* rhombohedral CsAcS₂ in R3̄m: r2SCAN with spin–orbit coupling spin-orbit-induced spin splitting in the valence band 0.00 meV, valence-band spin-splitting constant 0.00 eV Å, CB spin splitting 0.00 meV, linear spin-splitting coefficient of the conduction band 0.00 eV Å